We ran r²SCAN on a Sb_Zn center in ZnInGaO4 (R3m) (ordered model, q = +3) and found that its on-site force constant of Sb (softest direction) is 33.5 eV/Å², its on-site force constant of Sb (intermediate direction) is 41.3 eV/Å² and its on-site force constant of Sb (stiffest direction) is 41.3 eV/Å².